DFT results

[evGW0@r2SCAN] SrSnS2 [No. 166], on the lattice of SrPbS2: calculated band gap = 2.17 eV
[r2SCAN+rVV10] MoSnS2Se2 [No. 6]: calculated band gap = 0.00 eV
[DFT-HSE06] MgBeCd4Se2Te4 [No. 5]: calculated band gap = 1.77 eV
[r2SCAN-L] Sc3Ir2Ag [Cmmm]: calculated band gap = 0.00 eV